[r²SCAN] tetragonal ordered Mg₀.₅Cd₀.₅S (P4̄m2, #115): linear pressure coefficient of E_g = 51.9 meV/GPa, theoretical band gap volume deformation potential = -3.12 eV, theoretical direct-gap volume deformation potential a_V = -3.12 eV, bulk modulus B = 60.0 GPa
[r2SCAN+rVV10] trigonal ordered MgTe₀.₈S₀.₂ (P3m1, #156): linear pressure coefficient of E_g = -9.9 meV/GPa, theoretical band gap volume deformation potential = 0.41 eV, theoretical direct-gap volume deformation potential a_V = 0.41 eV, bulk modulus B = 40.9 GPa
[r²SCAN] monoclinic Cu₂MnSnSe₃S (Cm, #8): linear pressure coefficient of E_g = 29.4 meV/GPa, theoretical band gap volume deformation potential = -1.86 eV, theoretical direct-gap volume deformation potential a_V = -1.86 eV, slope of ln(magnetic moment) vs. ln(volume) = 0.11, bulk modulus B = 63.2 GPa
[r²SCAN] tetragonal AgCu₂VSe₄ (silver copper vanadium selenide) (P4̄2m, #111): linear pressure coefficient of E_g = -0.7 meV/GPa, theoretical band gap volume deformation potential = 0.02 eV, theoretical direct-gap volume deformation potential a_V = -1.60 eV, bulk modulus B = 32.3 GPa
[r2SCAN+U] tetragonal NiPdTeO₆ (P4₂nm, #102): linear pressure coefficient of E_g = 23.4 meV/GPa, theoretical band gap volume deformation potential = -4.71 eV, theoretical direct-gap volume deformation potential a_V = -4.71 eV, slope of ln(magnetic moment) vs. ln(volume) = 0.08, bulk modulus B = 201 GPa
[r²SCAN] monoclinic Ag₃Sb₃O₆(PO₄)₂ (P2₁/c, #14): linear pressure coefficient of E_g = 52.5 meV/GPa, theoretical band gap volume deformation potential = -6.05 eV, theoretical direct-gap volume deformation potential a_V = -5.88 eV, bulk modulus B = 115 GPa
[r²SCAN] monoclinic CuMnGaSe₃ (copper manganese gallium selenide) (Cm, #8): linear pressure coefficient of E_g = 64.1 meV/GPa, theoretical band gap volume deformation potential = -4.00 eV, theoretical direct-gap volume deformation potential a_V = -4.00 eV, slope of ln(magnetic moment) vs. ln(volume) = 0.16, bulk modulus B = 62.4 GPa
[r²SCAN] monoclinic La₂AgF₈ (lanthanum silver fluoride) (C2/m, #12): linear pressure coefficient of E_g = 20.8 meV/GPa, theoretical band gap volume deformation potential = -0.57 eV, theoretical direct-gap volume deformation potential a_V = -0.17 eV, slope of ln(magnetic moment) vs. ln(volume) = 0.03, bulk modulus B = 27.4 GPa